First-principles data

Al(Me-amd)Cl adsorbed on Al/Ni-terminated NiAl(110) (Me-amd: N,N'-dimethylacetamidinate) was studied in rev-vdW-DF2 (remark: this method missed its lab check), where its formation energy referenced to solid Al and gas-phase CH₄, NH₃, HCl and H₂ equals 0.69 eV.